First-principles data

compound  space group  case  method  remark  result
MoSi2  I4/mmm  cleavage through a sheet of Cu on Mo sites in the (001) plane, C11b structure, 2.44 Cu per nm² or 1 per 4 primitive cells of the plane, neutral cell, cut between atomic planes 1.33 Å apart, with Si outermost on both sides  r2SCAN  -  traction (at a rigid opening of 0.25 Å) 24.7 GPa; traction (at a rigid opening of 0.45 Å) 30.5 GPa; traction (at a rigid opening of 0.53 Å) 30.9 GPa; traction (at a rigid opening of 0.65 Å) 30.2 GPa; traction (at a rigid opening of 0.9 Å) 26.0 GPa; traction (at a rigid opening of 1.4 Å) 14.2 GPa
Mo  Im-3m  decohesion at a (100) layer of tungsten atoms substituting for molybdenum, W coverage 2.52 atoms nm⁻² or 1 per 4 primitive 1×1 cells, no net cell charge, cleavage through a 1.58 Å interlayer gap  r2SCAN  r2SCAN probably overstates the clean faces' magnetism  traction (at a rigid opening of 0.25 Å) 32.0 GPa; traction (at a rigid opening of 0.45 Å) 42.1 GPa; traction (at a rigid opening of 0.65 Å) 44.3 GPa; traction (at a rigid opening of 0.9 Å) 41.7 GPa; traction (at a rigid opening of 1.4 Å) 30.2 GPa; traction (at a rigid opening of 2.2 Å) 12.8 GPa
Nb1 Si2  P6222  cleavage along the (0001) plane, C40, Nb–Si/Nb–Si cleavage, interplanar distance 2.19 Å at the cut  r2SCAN  r2SCAN probably overstates the clean faces' magnetism  traction (at a rigid opening of 1.05 Å) 27.0 GPa; traction (at a rigid opening of 1.4 Å) 17.0 GPa; traction (at a rigid opening of 1.9 Å) 7.10 GPa; traction (at a rigid opening of 2.6 Å) 2.10 GPa; traction (at a rigid opening of 3.6 Å) 0.54 GPa
BeSe  F-43m  cleavage on the (110) plane, cut between atomic planes 1.83 Å apart, with Be and Se outermost on both sides  r2SCAN  -  traction (at a rigid opening of 0.15 Å) 8.60 GPa; traction (at a rigid opening of 0.3 Å) 13.3 GPa; traction (at a rigid opening of 0.45 Å) 15.2 GPa; traction (at a rigid opening of 0.54 Å) 15.5 GPa; traction (at a rigid opening of 0.6 Å) 15.4 GPa; traction (at a rigid opening of 0.8 Å) 14.0 GPa
InP  F-43m  cleavage on the (100) plane, cut between atomic planes 1.48 Å apart, with P outermost on one side and In on the other  r2SCAN  -  traction (at a rigid opening of 0.15 Å) 7.84 GPa; traction (at a rigid opening of 0.3 Å) 14.3 GPa; traction (at a rigid opening of 0.45 Å) 19.0 GPa; traction (at a rigid opening of 0.6 Å) 22.2 GPa; traction (at a rigid opening of 0.8 Å) 23.9 GPa; traction (at a rigid opening of 0.84 Å) 24.1 GPa
Ir  Fm-3m  decohesion at a (111) layer of tellurium atoms substituting for iridium, Te coverage 3.91 atoms nm⁻² or 1 per 4 primitive 1×1 cells, no net cell charge, cleavage through a 2.22 Å interlayer gap  r2SCAN  -  traction (at a rigid opening of 0.25 Å) 26.5 GPa; traction (at a rigid opening of 0.45 Å) 30.3 GPa; traction (at a rigid opening of 0.65 Å) 27.7 GPa; traction (at a rigid opening of 0.9 Å) 21.9 GPa; traction (at a rigid opening of 1.4 Å) 11.2 GPa; traction (at a rigid opening of 2.2 Å) 3.42 GPa
V  Im-3m  cleavage along the (100) plane, cleaved between atomic layers spaced 1.49 Å apart  r2SCAN  r2SCAN probably overstates the clean faces' magnetism  traction (at a rigid opening of 0.15 Å) 13.8 GPa; traction (at a rigid opening of 0.3 Å) 23.4 GPa; traction (at a rigid opening of 0.45 Å) 26.3 GPa; traction (at a rigid opening of 0.6 Å) 25.5 GPa; traction (at a rigid opening of 0.8 Å) 26.4 GPa; traction (at a rigid opening of 0.84 Å) 26.3 GPa
C1 Ti1  Fm-3m  cleavage along the (211) plane, split-plane cleavage, with C as the outermost species on one fracture face and Ti on the other  r2SCAN  r2SCAN probably overstates the clean faces' magnetism; this cut was chosen for its relaxed work, and a flat one may break fewer bonds  traction (at a rigid opening of 0.15 Å) 30.5 GPa; traction (at a rigid opening of 0.3 Å) 49.5 GPa; traction (at a rigid opening of 0.45 Å) 59.6 GPa; traction (at a rigid opening of 0.6 Å) 63.6 GPa; traction (at a rigid opening of 0.67 Å) 64.0 GPa; traction (at a rigid opening of 0.8 Å) 62.7 GPa
Pt2 Si1  I4/mmm  cleavage along the (001) plane, split across an interplanar gap of 1.49 Å, exposing silicon on one face and platinum on the opposite face  r2SCAN  -  traction (at a rigid opening of 0.15 Å) 14.2 GPa; traction (at a rigid opening of 0.3 Å) 22.4 GPa; traction (at a rigid opening of 0.45 Å) 26.3 GPa; traction (at a rigid opening of 0.6 Å) 27.3 GPa; traction (at a rigid opening of 0.8 Å) 25.6 GPa; traction (at a rigid opening of 1.05 Å) 20.9 GPa
Ga2 O3  C2/m  cleavage along a (100) plane decorated with H interstitials, β-gallia type, setting with b < c < a and β = 104°, 1 H per 1×1 surface cell (5.64 per nm²), no net charge, cut where adjacent planes are 1.83 Å apart, O outermost on both sides  r2SCAN  -  traction (at a rigid opening of 2.2 Å) 1.64 GPa
IrSi  Pnma  cleavage on the (100) plane, MnP-type structure, axes b < a < c, cut between atomic planes 0.76 Å apart, with Si outermost on both sides  r2SCAN  -  traction (at a rigid opening of 0.15 Å) 24.5 GPa; traction (at a rigid opening of 0.3 Å) 37.8 GPa; traction (at a rigid opening of 0.45 Å) 43.4 GPa; traction (at a rigid opening of 0.54 Å) 44.3 GPa; traction (at a rigid opening of 0.6 Å) 43.9 GPa; traction (at a rigid opening of 0.8 Å) 39.3 GPa
Cu  Fm-3m  decohesion at a (100) layer of gallium atoms substituting for copper, Ga coverage 3.92 atoms nm⁻² or 1 per 4 primitive 1×1 cells, no net cell charge, cleavage through a 1.79 Å interlayer gap  r2SCAN  -  traction (at a rigid opening of 2.2 Å) 4.34 GPa
Al1 Ti1  P4/mmm  cleavage along the (100) plane, L1_0 structure, cleaved at an interlayer spacing of 1.99 Å, mixed Ti-Al termination on both surfaces  r2SCAN  r2SCAN probably overstates the clean faces' magnetism  traction (at a rigid opening of 1.05 Å) 19.0 GPa; traction (at a rigid opening of 1.4 Å) 13.6 GPa; traction (at a rigid opening of 1.9 Å) 6.60 GPa; traction (at a rigid opening of 2.6 Å) 2.80 GPa; traction (at a rigid opening of 3.6 Å) 0.83 GPa
Si2 Ti1  Fddd  cleavage along the (111) plane, C54-type structure, setting with b < a < c, cleavage between layers 0.93 Å apart, Si termination on both faces  r2SCAN  r2SCAN probably overstates the clean faces' magnetism  traction (at a rigid opening of 1.4 Å) 16.6 GPa; traction (at a rigid opening of 1.9 Å) 8.37 GPa; traction (at a rigid opening of 2.6 Å) 2.89 GPa; traction (at a rigid opening of 3.6 Å) 0.77 GPa
Ru  P63/mmc  decohesion at a (0001) layer of gallium atoms substituting for ruthenium, Ga coverage 3.95 atoms nm⁻² or 1 per 4 primitive 1×1 cells, no net cell charge, cleavage through a 2.13 Å interlayer gap  r2SCAN  r2SCAN probably overstates the clean faces' magnetism  traction (at a rigid opening of 2.2 Å) 6.44 GPa
Ge  Fd-3m  decohesion at a (100) layer of silicon atoms substituting for germanium, Si coverage 1.55 atoms nm⁻² or 1 per 4 primitive 1×1 cells, no net cell charge, cleavage through a 1.42 Å interlayer gap  r2SCAN  -  traction (at a rigid opening of 2.2 Å) 4.76 GPa